First-principles data

We ran r²SCAN+rVV10 on InMe3 adsorbed on α-quartz SiO2(0001) with 9.7 F per nm² (molecular adsorption, coverage 0.70 nm⁻²) and found that its shortest nonbonded distance from adsorbate In to surface F is 2.80 Å.